Computed values

Task: estimate the PET-OMAD-S+D3(BJ) (machine-learned potential) result for Cd2Zn3STe4 (R3m).
Answer: bulk modulus 52 GPa

Task: estimate the SevenNet-0 (machine-learned potential) result for Sr3CaZn2 (P4/mmm).
Answer: bulk modulus 18 GPa

Q: What does Stillinger-Weber (force field) give for Cd7S5Te2 (R3m)?
A: The bulk modulus is 55 GPa.

Q: What does DFT-PBEsol give for ZnIn2SnP4 (I-42m)?
A: The bulk modulus is 70 GPa.